First-principles data

Crystal, System, Theory, Remark, ¹¹⁵In quadrupolar coupling constant C_Q [MHz], EFG tensor asymmetry
amorphous InGaZnO4 cooled from the melt at 3 K/ps, "In atom (bonded to 6 O; 3.14 Å from the defect) at interstitial H (charge -1; as a hydroxyl; nearest metals Ga at 2.4 Å, Ga at 2.4 Å, In at 2.6 Å, In at 2.7 Å and In at 2.9 Å)", r2SCAN, "such values missed their lab check, which had only other elements; a learned potential made the glass; metals trap two of the electrons, and in HSE06 such forms are almost never as stable as charge +1", 183, 0.35